Q: What does PET-OMat-S (machine-learned potential) give for tetragonal Br₂Cl₄SeTl₂ [I4/mmm] (under biaxial strain of +3% in the (001) plane, other dimensions fixed)?
A: The energy relative to the unstrained cell is 4.312 meV/atom and the mean in-plane stress, positive in tension is 0.693 GPa.

Q: What does rev-vdW-DF2 give for monoclinic CdMgO₆Sn₄ [Pm] ((001) biaxial strain, ε = -2%)?
A: The energy relative to the unstrained cell is 2.115 meV/atom and the mean in-plane stress, positive in tension is -0.796 GPa.

Q: What does SevenNet-l3i5 (machine-learned potential) give for CoPt [P-3m1] (+1% biaxial strain in the (0001) plane) (remark: doubtful: it relaxed to a cell whose proportions differ from the given one's by over 8%)?
A: The energy relative to the unstrained cell is 4.534 meV/atom and the mean in-plane stress, positive in tension is 4.886 GPa.

Q: What does PET-MAD-S 1.6 (machine-learned potential) give for monoclinic NiRu₃W₂ [Cm] (under biaxial strain of +2.4% in the (100) plane, other dimensions fixed)?
A: The energy relative to the unstrained cell is 27.30 meV/atom and the mean in-plane stress, positive in tension is 12.63 GPa.

Q: What does r2SCAN give for rhombohedral Cd₃Hg₂S₄Te [R3m] ((101̄0) biaxial strain, ε = +1.5%)?
A: The energy relative to the unstrained cell is 2.276 meV/atom and the mean in-plane stress, positive in tension is 1.028 GPa.

Task: estimate the PBEsol result for orthorhombic BiLi₆O₈Ta [Fmm2] (-3% [010] uniaxial strain, lateral dimensions fixed).
Answer: energy relative to the unstrained cell 4.953 meV/atom and uniaxial stress, positive in tension -5.606 GPa

Q: What does PBEsol give for tetragonal Al₂Fe₃Ti [P4/mmm] (under biaxial strain of -3.6% in the (001) plane, other dimensions fixed)?
A: The energy relative to the unstrained cell is 48.17 meV/atom and the mean in-plane stress, positive in tension is -19.24 GPa.

Task: estimate the r2SCAN result for Cd5S2Se3 [I4/mmm] (-3.6% uniaxial strain along [001], other dimensions held).
Answer: energy relative to the unstrained cell 14.06 meV/atom and uniaxial stress, positive in tension -5.765 GPa

Task: estimate the PBEsol result for In2Ga5P6Sb [R3m] (+0.75% biaxial strain in the (0001) plane).
Answer: energy relative to the unstrained cell 1.051 meV/atom and mean in-plane stress, positive in tension 1.080 GPa

Task: estimate the CHGNet 0.3.0 (machine-learned potential) result for cubic Co₈Mn₄Ta₃V [Pm3̄m] ((111) biaxial strain, ε = +1.5%).
Answer: energy relative to the unstrained cell 3.307 meV/atom and mean in-plane stress, positive in tension 2.727 GPa

Task: estimate the r²SCAN+rVV10 result for monoclinic O₅PdS₂ [C2/c] ((010) biaxial strain, ε = -1.2%).
Answer: energy relative to the unstrained cell 0.554 meV/atom and mean in-plane stress, positive in tension -0.318 GPa

Task: estimate the PET-OMat-S (machine-learned potential) result for tetragonal Al₂CSc₄SiZr₂ [I4/mmm] (uniaxially strained by -3.6% along [100]).
Answer: energy relative to the unstrained cell 10.32 meV/atom and uniaxial stress, positive in tension -4.448 GPa

Task: estimate the PET-OMAD-S (machine-learned potential) result for trigonal AsGa₆N₂P₃ [P3m1] (+1.5% [11̄00]/[0001] shear strain).
Answer: energy relative to the unstrained cell 0.565 meV/atom and shear stress 0.659 GPa

Task: estimate the r2SCAN result for Pt7Pb [Fm-3m] (+2% biaxial strain in the (110) plane, other dimensions held) (remark: doubtful).
Answer: energy relative to the unstrained cell 18.37 meV/atom

Q: What does SevenNet-0+D3(BJ) (machine-learned potential) give for Li5HCl4 [I4/mmm] (+2% uniaxial strain along [110], other dimensions held)?
A: The energy relative to the unstrained cell is 1.276 meV/atom and the uniaxial stress, positive in tension is 1.330 GPa.

Q: What does PET-OMAD-S (machine-learned potential) give for Ba4SnGe3O12 [P1] (-2% biaxial strain in the (001) plane)?
A: The energy relative to the unstrained cell is 4.652 meV/atom and the mean in-plane stress, positive in tension is -2.182 GPa.

Task: estimate the PBEsol result for rhombohedral CdP₄SeTl₄ [R3m] (uniaxially strained by +2.4% along [11̄00]).
Answer: energy relative to the unstrained cell 3.057 meV/atom and uniaxial stress, positive in tension 1.540 GPa

Q: What does PBEsol give for Sn3Mg2Se2Te3 [Immm] (-1.5% biaxial strain in the (001) plane)?
A: The energy relative to the unstrained cell is 4.023 meV/atom and the mean in-plane stress, positive in tension is -1.595 GPa.

Q: What does PET-OMat-S (machine-learned potential) give for monoclinic Co₅Cu [P2/m] (under biaxial strain of +3% in the (010) plane, other dimensions fixed)?
A: The energy relative to the unstrained cell is 24.73 meV/atom and the mean in-plane stress, positive in tension is 11.23 GPa.

Task: estimate the MACE-MPA-0 (machine-learned potential) result for rhombohedral CdMgO₄Zn₂ [R3m] (uniaxially strained by +2% along [0001]).
Answer: energy relative to the unstrained cell 2.657 meV/atom and uniaxial stress, positive in tension 3.201 GPa

Task: estimate the EAM (force field) result for tetragonal FeNi₄Pd₄ [I4/mmm] (under biaxial strain of +3% in the (110) plane, other dimensions fixed).
Answer: energy relative to the unstrained cell 22.68 meV/atom and mean in-plane stress, positive in tension 8.877 GPa

Q: What does PBEsol give for orthorhombic strontium orthogermanate [Fddd] (+1.6% [100] uniaxial strain, lateral dimensions fixed)?
A: The energy relative to the unstrained cell is 1.572 meV/atom and the uniaxial stress, positive in tension is 2.249 GPa.

Q: What does HSE06 give for Mg6SnSiNF [F-43m] (-2.4% uniaxial strain along [111], other dimensions held)?
A: The energy relative to the unstrained cell is 4.170 meV/atom and the uniaxial stress, positive in tension is -3.521 GPa.

Task: estimate the SevenNet-l3i5 (machine-learned potential) result for orthorhombic O₆PbSnTi₂ [Amm2] (-1.5% [100] uniaxial strain, lateral dimensions fixed).
Answer: energy relative to the unstrained cell 1.483 meV/atom and uniaxial stress, positive in tension -2.232 GPa

Task: estimate the optB88-vdW result for tetragonal CsH₄PtRb [I4̄m2] (uniaxially strained by -1% along [100]).
Answer: energy relative to the unstrained cell 0.062 meV/atom and uniaxial stress, positive in tension -0.092 GPa

Task: estimate the r²SCAN+D3(BJ) result for LiH4PCO3 [P21/c] (-2.4% uniaxial strain along [010]).
Answer: energy relative to the unstrained cell 0.606 meV/atom and uniaxial stress, positive in tension -0.802 GPa

Task: estimate the MACE-MPA-0 (machine-learned potential) result for orthorhombic CdCsPrSe₃ [Cmcm] ((001) biaxial strain, ε = -3%).
Answer: energy relative to the unstrained cell 9.422 meV/atom and mean in-plane stress, positive in tension -1.526 GPa

Q: What does PBEsol give for monoclinic As₃Na₂Pb₄Rb₂Sb [Cm] (under biaxial strain of +2% in the (001) plane, other dimensions fixed)?
A: The energy relative to the unstrained cell is 4.060 meV/atom and the mean in-plane stress, positive in tension is 0.951 GPa.

Task: estimate the PET-OMat-S (machine-learned potential) result for tetragonal K₃NiO₂ [P4₂/mnm] ((110) biaxial strain, ε = -3%).
Answer: energy relative to the unstrained cell 8.569 meV/atom and mean in-plane stress, positive in tension -2.207 GPa

Task: estimate the SevenNet-l3i5 (machine-learned potential) result for trigonal AsGa₄P₂Sb [P3m1] ((0001) biaxial strain, ε = +3%).
Answer: energy relative to the unstrained cell 14.92 meV/atom and mean in-plane stress, positive in tension 3.208 GPa

Q: What does r2SCAN give for TiNiSi-type GePtTi (under biaxial strain of -2.25% in the (001) plane, other dimensions fixed)?
A: The energy relative to the unstrained cell is 22.08 meV/atom and the mean in-plane stress, positive in tension is -10.31 GPa.

Q: What does PBEsol give for Zn2Hg2SSe3 [P3m1] (+0.8% biaxial strain in the (0001) plane)?
A: The energy relative to the unstrained cell is 0.727 meV/atom and the mean in-plane stress, positive in tension is 0.771 GPa.